MgZn5S6 (#21), -3% uniaxial strain along [001] by mBJ => average electron effective mass 0.28 m_0